When RbGaGeBrCl5 (P1) is calculated with PBEsol+D3(BJ) (remark: doubtful: it includes the strain energy of another functional's geometry), the energy relative to the composition-weighted average of RbGaGeBr6 and RbGaGeCl6 in their P312 forms is -2.690 meV/atom.